First-principles data

At the RPBE on rescaled rev-vdW-DF2 geometries level, Sb in place of one Ru atom in the top plane of the stepped Ru(10-15) surface (remark: the same calculation in rev-vdW-DF2 missed its lab check on pure metals) shows a substitution energy (Sb taken from gaseous SbH3 minus 3/2 H2, Ru returned to solid Ru) of -3.44 eV and a segregation energy (from the like site 3.9 Å deep, negative if this site is favored) of -3.28 eV.

According to DD-r2SCAN, hafnium-site tungsten neighboring interstitial oxygen in monoclinic HZO [Pc] (an ordered alloy, in its lowest form at each charge) (remark: not checked against measurements) has a relaxation volume (charge 0) of 4.8 Å³, a slope of the formation energy with tensile biaxial strain in the (001) plane (charge 0) of -82 meV/% and a slope of the formation energy with tensile strain under uniaxial stress along [100] (charge 0) of -67 meV/%.

At the DFT-r2SCAN level, amorphous WSi2 with one added Ag atom (relaxed from the largest voids, mean over sites) (remark: a learned potential made the glass) shows a Bader charge of Ag (at the easiest hop's saddle) of -0.41 e, a Bader volume of Ag (at the easiest hop's saddle) of 17.3 Å³, a magnetic moment of Ag (at the easiest hop's saddle) of 0.0 μB and a distance from Ag to its nearest atom (at the easiest hop's saddle) of 2.38 Å.

At the PBE0-D3(BJ)//ωB97X-D3(BJ) level, the gas-phase dissociative electron attachment e⁻ + InMe(NH2) → InMe⁻ + NH2 (remark: not checked against measurements) shows a thermochemical threshold energy at 0 K of 1.40 eV.

According to PBEsol ΔSCF on r2SCAN+rVV10 geometries, an F atom (in C5H2F5O2; bonded to C; one of 4 alike) of reacted hexafluoroacetylacetone (enol) (split into C5H2F5O2 (on Ti) and F (on Ti)) on clean TiN(100) slab (coverage 0.86 per nm²) (remark: its lab check passed, but had no case like this; other products may be lower) has a core-level F 1s binding energy (from the Fermi level, calibrated to one measured line) of 688.79 eV.

At the DFT-r2SCAN level, a Ga atom (bonded to 4 O; 3.54 Å from the defect) at an O vacancy holding two H (charge 0; as two H on metals; the missing O was bonded to 1 In and 2 Ga; nearest metals Ga at 2.0 Å, Ga at 2.0 Å, In at 2.4 Å, Zn at 2.9 Å and Zn at 3.0 Å) in amorphous InGaZnO4 (remark: such values missed their lab check; a learned potential made the glass) shows a quadrupole coupling C_Q of ⁷¹Ga of 12.0 MHz and a field-gradient asymmetry η of 0.48.

According to LAK on r2SCAN geometries, an O atom (bonded to 2 Ga and 1 Zn; 3.08 Å from the defect) at interstitial H (charge -1; as H on metal; nearest metals Zn at 1.7 Å, Zn at 2.0 Å, Zn at 2.2 Å, Zn at 3.0 Å and Ga at 3.2 Å) in amorphous Ga-Zn-O with Ga:Zn = 1:5 (remark: such values missed their lab check; a learned potential made the glass; usually not the lowest form at this charge) has a quadrupole coupling C_Q of ¹⁷O of 4.94 MHz.

According to HSE06 (partly with r2SCAN force constants) + T-matrix and Boltzmann transport, Te on C's site in C [Fd-3m] (charge -1, 1 unpaired electron, Te relaxed off the site, no free-carrier scattering, 1e20 defects/cm³) (remark: the same calculation in r2SCAN missed its lab check on dopants that give free carriers; leaves out scattering by the defect's spin or reorientation; from a small supercell, whose images affect the defect strongly) has a reduction of the lattice thermal conductivity at 300 K of 86 % and an added thermal resistivity at 300 K of 2.4 m K/kW.

According to r2SCAN+rVV10, the reaction GeH4 → GeH3* + H* on Si(100)-p(2×2) (bare surface, buckled dimers) (1.18 nm² cell) (remark: this method missed its lab check on barriers; a lower path may exist) has an activation barrier (from the adsorbed state) of 0.35 eV and a transition-state energy (relative to the separated reactants) of -0.13 eV.

At the PBEsol on r2SCAN+rVV10 geometries level, TiO2 in the rutile structure with Ti partially replaced by Y and V (1 and 1, respectively, in 8 formula units) (lowest arrangement found, stress-free, space group Cm, the ideal rutile cell's axes a ≤ b) (remark: not checked against measurements; functionals give different forms of the rutile cell) shows a mean Born effective charge of Ti along a of 5.61 e, a mean Born effective charge of Ti along b of 5.61 e, a mean Born effective charge of Ti along c of 6.58 e, a mean Born effective charge of Y along a of 4.32 e, a mean Born effective charge of Y along b of 4.32 e and a mean Born effective charge of Y along c of 5.27 e.

According to DD-PBE0 on HSE06 geometries, a vacancy of C next to a vacancy of Si in 4H-SiC [P63mc] (4H polytype, charge -3, spin 1/2, on the hexagonal site of C and the quasi-cubic site of Si, about Cs symmetry, nucleus: Si with 3 C at 1.87 to 1.90 Å, with the most spin) has a net spin on the atom (in its Voronoi cell) of 0.379 electrons.

According to PBE0-D3(BJ)/SMD//B3LYP-D4, the aqueous cleavage of the Ge-O bond of Ge(OH)3-OSi(OH)3 (a cluster model of SiGe's oxide) by H3PO4 (3 further explicit waters, etchant at 1 mol/L, associative path) (remark: this method missed its lab check) has a Gibbs energy of the reactant complex relative to the separated reactants (25 °C) of -8.5 kJ/mol, a Gibbs energy of the first transition state relative to the separated reactants (Ge-O forms, 25 °C) of 28.9 kJ/mol, a Gibbs energy of the first intermediate relative to the separated reactants (adduct, 25 °C) of 14.6 kJ/mol, a Gibbs energy of the second transition state relative to the separated reactants (H transfer, 25 °C) of 33.0 kJ/mol, a Gibbs energy of the second intermediate relative to the separated reactants (adduct, 25 °C) of 34.1 kJ/mol and a Gibbs energy of the third transition state relative to the separated reactants (Ge-O breaks, 25 °C) of 37.1 kJ/mol.

At the rev-vdW-DF2 level, surface-bound SiH2I on (210)-oriented TiSi (silicon termination, axial lengths b < c < a) (remark: some starts fell apart, so it may be short-lived) shows a shortest bond from adsorbate Si to surface Ti of 2.50 Å, a shortest bond from adsorbate Si to surface Si of 2.70 Å, a shortest bond from adsorbate H to surface Ti of 1.98 Å, a shortest bond from adsorbate I to surface Ti of 2.86 Å, a longest Si-H bond length within the adsorbate of 1.60 Å and a Si-I bond length within the adsorbate of 2.79 Å.

According to LAK on r2SCAN geometries, a Ga atom (bonded to 4 O; 3.68 Å from the defect) at an O vacancy holding one H (charge -1; as H on metal; the missing O was bonded to 2 In and 1 Ga; nearest metals Ga at 1.8 Å, In at 2.2 Å, In at 2.4 Å, Ga at 3.4 Å and Zn at 3.5 Å) in amorphous In-Ga-Zn oxide (In:Ga:Zn = 3:1:2) (remark: such values missed their lab check; a learned potential made the glass; it may ionize in a larger cell; metals trap two of the electrons, and in HSE06 such forms are almost never as stable as charge +1) has a quadrupole coupling C_Q of ⁷¹Ga of -14.1 MHz.

At the DFT-r2SCAN level, fluorite-type NiSi2(111) (Si termination) annealed after random deposition of 8.0 fluorine atoms per nm² (mean of 2 samples, cut with its top layer 0.78 Å above the next (Ni) layer, 151 Å² surface cell) (remark: not checked against measurements) shows a fraction of reflected electrons that keep their in-plane wavevector of 0.69 and a fraction of electrons reflected into another band of 0.33.

According to harmonic transition-state theory on optB88-vdW//rev-vdW-DF2, the dissociation of adsorbed CHOH to adsorbed CH and OH on N-terminated ε-TaN(10-11) (remark: the same calculation in rev-vdW-DF2 missed its lab check on barriers) has a log10 of the forward rate constant in s⁻¹ (200 °C) of 13.0, a log10 of the forward rate constant in s⁻¹ (300 °C) of 13.1, a log10 of the forward rate constant in s⁻¹ (400 °C) of 13.1 and a log10 of the backward rate constant in s⁻¹ (300 °C, per site at unit coverages) of -8.0.

According to CCSD(T)//ωB97X-D3(BJ), the gas-phase electron-impact dissociative ionization TaO2Br + e⁻ → Br⁺ + TaO2 + 2e⁻ (remark: not checked against measurements) has a thermochemical threshold energy at 0 K of 15.58 eV.

According to CCSD(T)//ωB97X-D3(BJ), gaseous CuI2 (name: copper diiodide) (remark: not checked against measurements; includes a large, rough spin-orbit shift; a ground state's spin is unsure) has an adiabatic ionization energy of 8.60 eV.

At the PW6B95-D3(BJ)//ωB97X-D3(BJ) level, the gas-phase reaction HfCl4 + Si(NH2)(OSiH3)3 → Hf(NH2)Cl3 + SiCl(OSiH3)3 (second reactant: a molecular model of an amino group on oxide; surface modeled: silicon oxynitride) (remark: not checked against measurements; the pair has a much lower bound form, so the molecule may stay on the site instead) shows a reaction enthalpy at 298 K of 47.8 kJ/mol.

According to DFT (LDA), the tetragonal polymorph of ZrO2 (P42/nmc) with titanium replacing 12.5% of the host cations (clamped to the polar phase's (001) plane at +2% biaxial strain, in its own lowest orientation, one quasi-random Zr28Ti4O64 cell) (remark: not checked against measurements; the tetragonal cell is distorted, and is tetragonal only on average) has a shortest edge of the pseudocubic cell of 4.975 Å, a middle edge of the pseudocubic cell of 5.071 Å and a longest edge of the pseudocubic cell of 5.289 Å.

According to scalar-relativistic r2SCAN, a neutral Se atom interacting with a neutral La atom in vacuum (lowest electronic state found) has an energy of the next electron configuration found above the lowest (1.5 Å apart) of 0.12 eV, an energy of the next electron configuration found above the lowest (1.6 Å apart) of 0.07 eV, an energy of the next electron configuration found above the lowest (1.8 Å apart) of 0.56 eV, an energy of the next electron configuration found above the lowest (2 Å apart) of 0.67 eV and an energy of the next electron configuration found above the lowest (2.2 Å apart) of 0.60 eV.

According to DFT-PBEsol, Y/Ta co-doped orthorhombic Pbcn HfO2 with 12.5% Y and 12.5% Ta on the cation sites (stress-free, one quasi-random Hf24Y4Ta4O64 cell) (remark: not checked against measurements) has a shortest edge of the pseudocubic cell of 4.932 Å, a middle edge of the pseudocubic cell of 5.216 Å and a longest edge of the pseudocubic cell of 5.718 Å.

At the r2SCAN+rVV10 level, an inhibitor layer of butyl(dimethylamino)dimethylsilane (bound by SiMe2(nBu)(NMe2) → SiC8H20N* + ½ H2) on clean copper (111) surface (1.48 nm² cell, 0.7 molecules per nm²) shows a work function of 3.93 eV.

At the DFT-PBEsol level, CaTiO3 perovskite ((111) film at 0% biaxial strain, space group Pmn21, pseudocubic axes a ≤ b ≤ c) (remark: the same calculation in r2SCAN+rVV10 missed its lab check; functionals disagree on whether it's polar; the cell is polar, so this may be a frozen ferroelectric's response; r2SCAN+rVV10 missed a lab check of how strain shifts anatase's soft mode) shows a soft-mode frequency along a of 85 cm-1, a soft-mode frequency along b of 83 cm-1, a soft-mode frequency along c of 83 cm-1, a soft-mode share of the ionic permittivity along a of 0.57, a soft-mode share of the ionic permittivity along b of 0.47 and a soft-mode share of the ionic permittivity along c of 0.47.

According to r2SCAN + T-matrix and Boltzmann transport, gallium-site antimony in gallium arsenide (charge +1, 1 unpaired electron, no free-carrier scattering, 1e20 defects/cm³) (remark: this method missed its lab check on dopants that give free carriers; the defect's scattering is probably a little low; leaves out scattering by the defect's spin or reorientation) has a reduction of the lattice thermal conductivity at 300 K of 54 % and an added thermal resistivity at 300 K of 27 m K/kW.

According to DFT-HSE06, hafnium-site niobium neighboring a missing oxygen atom in baddeleyite-type hafnium oxide (on the O site with 3 Hf neighbours at a mean 2.08 Å, net spin 0 μB at charge +3 and 1 μB at charge +2) (remark: the pair isn't bound at some charges) has a mass-weighted displacement ΔQ between the charge states (+3/+2) of 2.45 amu^½ Å and a largest displacement of an atom between the charge states (+3/+2) of 0.22 Å.

According to r2SCAN+rVV10, a zero-bias MIM junction of FE Hf0.5Zr0.5O2(001) (Pca2_1) with Mo(110) on both sides (8 cation planes thick, ordered alloy, bcc Mo strained to fit the film, abrupt single-domain model, polarization counted from cubic fluorite, with Al in place of all the outermost cations and 1/2 O removed for each outermost cation at its top interface, polarized away from the top interface) (remark: not checked against measurements) has an out-of-plane zero-field polarization of the structure in the film's middle (counted from cubic fluorite) of 42.1 μC/cm², an electric displacement field in the film's middle of 38.9 μC/cm², an out-of-plane strain in the film's middle (relative to the bulk at the same in-plane lattice) of 0.3 % and a mean out-of-plane polar cation-anion offset in the bulk of 0.29 Å.

At the r2SCAN with semicore states level, an In atom (bonded to 5 O at 2.04 to 2.27 Å) in amorphous In-Ga-Zn oxide (In:Ga:Zn = 1:3:2) (defect-free, quenched sample 4) (remark: such values missed their lab check, which had only other elements; a learned potential made the glass) shows a quadrupole coupling C_Q of ¹¹⁵In of -162 MHz.

According to DFT-HSE06, a Ga dangling bond (backed by three N) with Si in place of the Ga near the interface of Al2O3 on Al0.25Ga0.75N(0001) (0.8 Å into the Al0.25Ga0.75N from interface 1, the Ga face, (0001), of Al0.25Ga0.75N against Al2O3) (remark: one site in one model) has a net spin moment (charge state 0) of 0.00 μB, a length of the Si atom's shortest bond, to N (charge state 0) of 1.897 Å and an intrinsic atomic orbital (IAO) charge of the Si atom (charge state 0) of 0.73 e.

At the HSE06-D3(BJ)//r2SCAN+rVV10 level, the reaction Al(C2H5)2* + F* → Al vacancy + AlF(C2H5)2(g) at a top Al atom (originally bonded to 3 O and 3 F) on fluorinated α-Al2O3(0001), with 15.3 F per nm² (1.37 nm² cell) (remark: not checked against measurements) shows a desorption energy of the etch product of 1.97 eV.

According to ωB97X-D3(BJ), gaseous NiClBr (name: bromochloronickel) has a zero-point energy of 0.056 eV.

At the RPBE on r2SCAN geometries level, slip along [010] on the (201) plane of orthorhombic copper germanide [Pmmn] (between atomic planes 1.47 Å apart, axes b < c < a) (remark: not checked against measurements) shows a unstable stacking fault energy (relaxed only along the normal) of 957 mJ/m².